Task: estimate the HSE06 + SOC result for Bi<sub>2</sub>Sn<sub>5</sub>S<sub>8</sub> in P-3m1.
Answer: intrinsic carrier conc. (T = 300 K) 2.5e+19 cm^-3, intrinsic carrier conc. (T = 600 K) 5e+19 cm^-3 and intrinsic carrier conc. (T = 900 K) 7.8e+19 cm^-3

Task: estimate the r2SCAN + SOC result for SrGaSn in P6<sub>3</sub>/mmc (remark: The undoped crystal's own electrons and holes change the coefficient by 10 μV/K or more up to 10²¹ per cm³ at 300 K, up to 10²¹ at 600 K and up to 10²¹ at 900 K, and the second set's often at heavier doping and lower temperature too. Those values, of which some even have their sign reversed, hang on the overlap, and on giving electrons and holes the same relaxation time. r2SCAN can close a real gap. HSE06 gives these bands no gap).
Answer: intrinsic carrier conc. (T = 300 K) 5.3e+20 cm^-3, intrinsic carrier conc. (T = 600 K) 5.7e+20 cm^-3 and intrinsic carrier conc. (T = 900 K) 6.2e+20 cm^-3

Task: estimate the HSE06 + SOC result for Ag<sub>2</sub>Sc<sub>2</sub>ZrS<sub>6</sub> in P-31m.
Answer: intrinsic carrier conc. (T = 900 K) 5.6e+15 cm^-3

Task: estimate the r2SCAN + SOC result for BaMgSnSb2 (barium magnesium tin antimonide) in Cmc21, No. 36 (remark: The undoped crystal's own electrons and holes change the coefficient by 10 μV/K or more up to 10²¹ per cm³ at 300 K, up to 10²¹ at 600 K and up to 10²¹ at 900 K, and the second set's often at heavier doping and lower temperature too. Those values, of which some even have their sign reversed, hang on the overlap, and on giving electrons and holes the same relaxation time. r2SCAN can close a real gap. HSE06 gives these bands no gap).
Answer: intrinsic carrier conc. (T = 300 K) 2e+20 cm^-3, intrinsic carrier conc. (T = 600 K) 2.2e+20 cm^-3 and intrinsic carrier conc. (T = 900 K) 2.5e+20 cm^-3